- VTi3C2P2 [#156]: r2SCAN+D3(BJ)+SOC density of states within about 0.2 eV of the Fermi level 0.449 states/eV per atom
- copper aluminum dioxide [#166]: GAM calculated band gap 0.64 eV